{"formula": "Ta3V3Rh2", "sg": "R32", "case": "(10-10) surface, 10.0 Å film", "xc": "optB88-vdW", "work function φ [eV]": 3.8}
{"formula": "(11-20)-oriented AlC2Nb4Si surface", "sg": "P-6m2", "case": "film thickness 7.8 Å", "xc": "r2SCAN", "work function φ [eV]": 3.8}
{"formula": "(100)-oriented GaIrZr4 surface", "sg": "I422", "case": "film thickness 13.2 Å", "xc": "optB88-vdW", "work function φ [eV]": 3.6}
{"formula": "(110)-oriented B27 titanium monosilicide surface", "case": "film thickness 7.9 Å", "xc": "HSE06", "work function φ [eV]": 4.0}
{"formula": "(110)-oriented HfPV2 surface", "sg": "Cmcm", "case": "film thickness 12.6 Å", "xc": "HSE06", "work function φ [eV]": 3.7}
{"formula": "(110)-oriented GaIn3Mg4 surface", "sg": "P4/mmm", "case": "film thickness 9.1 Å", "xc": "HSE12", "work function φ [eV]": 4.0}
{"formula": "(010)-oriented B2CoNb surface", "sg": "Pnma", "case": "film thickness 6.3 Å", "xc": "r2SCAN", "work function φ [eV]": 4.5}
{"formula": "BaRu2Ge2", "sg": "Fddd", "case": "(010) surface, 7.9 Å film", "xc": "PBEsol", "work function φ [eV]": 3.9}
{"formula": "(10-10)-oriented NiPRh surface", "sg": "P-62m", "case": "film thickness 20.4 Å", "xc": "r2SCAN", "work function φ [eV]": 4.9}
{"formula": "(010)-oriented S5Sc5Se surface", "sg": "P-1", "case": "film thickness 5.5 Å", "xc": "PBEsol", "work function φ [eV]": 3.6}
{"formula": "Co2P2Zr", "case": "thin (100)-oriented layer, thickness: approx. 7 Å, indexing: ordered cell", "xc": "HSE06", "remark": "doubtful", "work function φ [eV]": 4.4}
{"formula": "Pd5SnTe2", "sg": "I4/mmm", "case": "ultrathin sheet, thickness of 2 layers", "xc": "r2SCAN+D3(BJ)", "remark": "doubtful", "work function φ [eV]": 4.5}
{"formula": "FeInTi2", "case": "thin (110)-oriented layer, thickness: approx. 8 Å, indexing: ordered cell", "xc": "r2SCAN", "work function φ [eV]": 4.5}
{"formula": "NbRh5", "sg": "Cmmm", "case": "(100) surface, 3.8 Å film", "xc": "r2SCAN", "work function φ [eV]": 4.8}
{"formula": "(110)-oriented yttrium hexaboride surface", "sg": "Pm-3m", "case": "film thickness 11.5 Å", "xc": "HSE06", "work function φ [eV]": 5.3, "experiment": "YB6 (Pm-3m): work function = 2.2 eV (apparent (Richardson) work function, thermionic emission)"}
{"formula": "HgTeCl", "case": "neutral Cl vacancy in a sheet, 36-atom cell", "xc": "r2SCAN", "remark": "doubtful", "work function φ [eV]": 4.3}